Task: estimate the rev-vdW-DF2 result for WMoS$_{2}$Te$_{2}$ (Cm) (-0.75% biaxial strain in the (100) plane).
Answer: V/N 22.1 Å³/atom

Q: What does r2SCAN give for TiTaSiGe (Pmmn)?
A: The distance from Si to its farthest first-shell neighbor is 2.971 Å.